crystal & space group & system & functional & remark & result \\
\hline
Cr4MnFeB4 & P4/m & +0.75% uniaxial strain along [001] & DFT (PBEsol) & - & net magnetization 0.31 μ_B/atom \\
Mg2 O4 Sn1 & Pbam & - & AM05 & - & mean atomic volume 11.5 Å³/atom \\
Se2 Ta1 Te2 W1 & P3m1 & +1.5% (0001) biaxial strain & PBE+D3(BJ) & - & mean atomic volume 23.0 Å³/atom \\
Ag1 S2 Y1 & R$\bar{3}$m & - & GLLB-SC & - & average electron effective mass 0.88 m0 \\
Al5P4Sb & I-4 & - & MACE-MPA-0 (machine-learned potential) & - & second-order elastic constant C$_{44}$ 56.57 GPa; Poisson's ratio (Voigt–Reuss–Hill average) 0.293; empirical-model Hv 6.352 GPa; polycrystalline longitudinal elastic wave velocity v$_l$ 7.109 km s⁻¹; transverse acoustic velocity v$_T$ in polycrystalline form 3.845 km s⁻¹; θ$_D$ from elastic constants 454.5 K \\
Hf1 O8 Ti3 & I$\bar{4}$2m & - & PET-MAD-S 1.6 (machine-learned potential) & - & mean atomic volume 10.2 Å³/atom \\
B1 Ge1 Li1 O4 & I$\bar{4}$ & - & DFT (r2SCAN) & doubtful: it includes the strain energy of another functional's geometry & formation energy per atom -2.23 eV atom⁻¹ \\
Sr2NbSnO6 & C2/m & - & DFT (PBE) & - & avg. NN distance at the Nb site (6 neighbors) 2.014 angstrom \\
Al4 As1 P3 & Cm & - & HSE06@PBE & - & calculated VBM–CBM gap 2.16 eV \\
stannite Cu$_2$ZnSnS$_4$ & - & +0.8% (001) biaxial strain & DFT (PBE) & - & ε$_⊥$ (normal to the (001) plane) -0.975 % \\
SrCaF4 & R-3m & -1.5% biaxial strain in the (0001) plane & DFT (PBEsol) & without LO-TO splitting & highest optical phonon frequency at Γ 325 1/cm \\
Cu2 In1 O4 Sc1 & P$\bar{3}$1m & uniaxial ε_[0001] = +3%, ε$_⊥$ = 0 & DFT (PBE) & - & hole conductivity effective mass (directional harmonic mean) 2.900 m0; strain energy E$_s$ 11.39 meV atom⁻¹; axial stress under uniaxial loading (tensile positive) 9.011 GPa \\